First-principles data

| compound | symmetry | theory | net magnetization [μB/atom] |
|---|---|---|---|
| Sr3MgV2O9 | P-3m1, trigonal | PBE+U | 0.00 |